First-principles data

Cu2C [Fm-3m] by DFT-HSE06 -> lowest optical phonon at the zone centre (negative if imaginary) 206.3 cm⁻¹